Computed values

According to harmonic transition-state theory on optB88-vdW//rev-vdW-DF2, SiBrCH3* → CH3* + SiBr* on Mo(110) (remark: the same calculation in rev-vdW-DF2 missed its lab check on barriers; a reactant or product has no intact minimum) has a log10(k_rev/s⁻¹) at 300 °C, per site at unit coverages of 3.0.
At the r²SCAN+rVV10 level, the band of the O-H stretch of weakly hydrogen-bonded OH bonded to Si (4 modes per cell) on (101) surface of α-cristobalite SiO2 with 4.9 Q³ silanols/nm² (computational cell 1.6 nm² in area) (remark: such values missed their lab check in r2SCAN+rVV10) shows an intensity-weighted band center in the harmonic approximation of 3692 1/cm and a vibrational wavenumber in the harmonic approximation with hydrogen exchanged for deuterium of 2690 1/cm.
At the r²SCAN+rVV10//rev-vdW-DF2 level, the reaction Ru(acac)3(g) → Ru(s) + 27/4 C(s) + 3 CO2(g) + 21/4 CH4(g) (acac: acetylacetonate) (remark: this method missed its lab check, putting depositions too far uphill) shows a reaction energy without zero-point or thermal corrections of -4.12 eV, a Gibbs reaction energy at 200 °C, all gases at 1 bar each of -9.11 eV, a Gibbs reaction energy at 300 °C, all gases at 1 bar each of -10.05 eV and a Gibbs reaction energy at 400 °C, all gases at 1 bar each of -10.97 eV.
According to PBE0-D3(BJ)/SMD//B3LYP-D4 with 12 explicit outer waters, the aqueous equilibrium [NiCl3(H2O)3]⁻ + Cl⁻ ⇌ [NiCl4(H2O)2]²⁻ + H2O (remark: the same calculation in ωB97M-V/SMD missed its lab check; the method's mean absolute error on like measurements is 2.2 log units; a species may have a lower form) has a log stability constant (log₁₀ K) at 25 °C of -3.1.
According to r²SCAN+rVV10, a free-standing (110) film of 7 cation layers cut from tetragonal (P42/nmc) HfO2 (indexed on a 3.6 × 3.6 × 5.2 Å cell, bare, held to its symmetry) (remark: not checked against measurements; keeps its phase only while its symmetry is held) has a cation sublattice layer spacing L1–L2 (L1 at the surface, both faces averaged) of 2.587 Å, a cation sublattice layer spacing L2–L3 (L1 at the surface, both faces averaged) of 2.554 Å and a cation sublattice layer spacing L3–L4 (L1 at the surface, both faces averaged) of 2.536 Å.
At the r2SCAN level, a defect pair of a Si-for-Ga substitution and a N-for-O substitution in InGaZnO4 (IGZO) in P2/m (cation-ordered structure, lowest-energy configuration for each charge state) (remark: one charge would lose its carrier to a band; not checked against measurements) shows an ε(+/2+) − Ev of -0.53 eV, a pressure dependence of the (+2/+1) level above EV, d(ET − EV)/dP of -34 meV/GPa and a pressure dependence of the (+2/+1) level depth below EC, d(EC − ET)/dP of 54 meV/GPa.
According to r²SCAN+rVV10, a surface Al atom (bonded to 4 O and 2 F; 2.7 Å below the surface's top heavy atom) of a-Al2O3 with F coverage of 7.2 nm⁻² (remark: one small patch, and a learned potential made the glass; the surface is metastable, as it has a lower form) has a distance from Al to its nearest bonded O neighbour of 1.80 Å, an Al-O bond length (max) of 1.95 Å, a distance from Al to its nearest bonded F neighbour of 1.84 Å and an Al-F bond length (max) of 1.88 Å.
At the r2SCAN level, a F-for-S substitution in 2H-molybdenum disulfide in P63/mmc (2H polytype, at the measured lattice, charge -1, atom: S with 3 Mo at 2.39 to 2.43 Å, 3.5 Å from the defect) shows a ground-state Bader charge of S of -0.67 e and a Δq_Bader(S) relative to the pristine bulk of -0.04 e.
At the r²SCAN+rVV10 level, wurtzite AlN with Hf on 6.25% of the cation sites and compensating vacancies on 2.08% of the cation sites (stress-free, one quasi-random Al44Hf3N48 cell) shows a cell volume per cation of 21.30 Å³, a c/a of 1.591 and an average internal structural parameter u of 0.3855.
According to optB88-vdW//r²SCAN+rVV10, the reaction [C2H5O]* + Hf(MeCp)2Me(OMe) → Me* + [C2H5O]Hf(MeCp)2(OMe) (Hf(MeCp)2Me(OMe) = methoxo(methyl)bis(methylcyclopentadienyl)hafnium) at a full inhibitor layer of ethanol (bound by EtOH → C2H5O* + ½ H2; 5.7 per nm²) on clean Ru(0001) surface (1.57 nm² of surface per supercell) (remark: not checked against measurements) has an energy of the adsorbed products relative to the separated reactants of -0.54 eV.
At the r²SCAN+rVV10 level, the reaction C2H3O2* + H* → CH4 + CO2* at a full inhibitor layer of acetic acid (bound by AcOH + NH2* → C2H3O2* + NH3; 4.3 per nm²) on a-Si3N4 slab terminated by NH2 (4.3 nm⁻²) and NH (4.3 nm⁻²) (1.16 nm² of surface per supercell) (remark: one patch of a glass that a learned potential made; the slab has a lower form) shows a H–C separation at the saddle point for the bond that forms of 1.22 Å, a transition-state distance of the cleaved C-C bond of 2.05 Å, a N–H separation at the saddle point for the bond that breaks of 1.67 Å and a lower bound on ν_imag of the transition state of 734 1/cm.
At the ωB97M-V/SMD//B3LYP-D4 level, the aqueous cleavage of the Ga-O bond of [Ga(OH)3-OSi(OH)3]⁻ (a cluster model of a silicate of Ga) by HF with H3O⁺ (via initial addition of the incoming ligand to the metal, 1 M etchant as a preformed complex, 3 added explicit waters) (remark: this method missed its lab check; the metal has fewer neighbors than in many solids, so may react far more easily than its film; the metal may hold too few waters; ωB97M-V's barriers on metals are below measured ones; forms with a further bridge, which can be much lower, were left out) shows a ΔG‡ at 25 °C (maximum rise in G from the reactants or any prior minimum) of 27.9 kJ mol⁻¹ and a log10 of the Eyring rate constant per bond (s⁻¹) at 25 °C and 1 M preassociated etchant of 7.9.
At the LC-ωPBE-D3(BJ)/SMD//B3LYP-D4 with no outer waters level, the aqueous conversion of [Ce(C2H4O2)(OH)(H2O)7]³⁺ (capped square antiprismatic, singlet, ligand bound by 1 carboxyl O, protonated at carboxyl O) to [Ce(C2H3O2)(H2O)8]³⁺ (capped square antiprismatic, singlet, ligand bound by 1 carboxyl O) (balanced by liquid water; ligand, in any protonation state: acetate) (remark: not checked against measurements) shows a standard free energy change ΔG° at 25 °C of 4.9 kJ mol⁻¹.
At the TASK on r²SCAN geometries level, heavily magnesium-doped GaAs (F-43m, 1.4×10²¹ dopant atoms/cm³ on 6.25% of the gallium sites) (regularly spaced neutral dopants, constrained to the pristine r2SCAN cell, no SO coupling) (remark: not checked against measurements) shows a free-hole count per dopant of 1.
According to r²SCAN ΔSCF on r²SCAN+rVV10 geometries, a C atom (bonded to 3 H and Si; one of 3 alike) of intact adsorbed SiMe3Cl on uncovered, distorted (100) face of TaN in its cubic phase (coverage 0.65 × 10¹⁴ cm⁻²) (remark: its lab check passed, but had no case like this; the thin slab distorts; the surface is metastable, as it has a lower form; the slab is probably too thin, so it may be 0.4 eV off; at best metastable, as a reacted form is lower; a charge-transfer final state, so the main line may lie higher) has a binding energy of the C 1s photoemission line (zero at the Fermi level, calibrated using one measured line) of 286.31 eV.
At the RPBE//rev-vdW-DF2 level, the reaction Si(CH3)3(OC(CH3)(CHC(CH3)(O)))* → acac* + Si(CH3)3* on Ir(111) (acac: acetylacetonate) shows a TS energy vs. gas-phase reactant of 1.66 eV.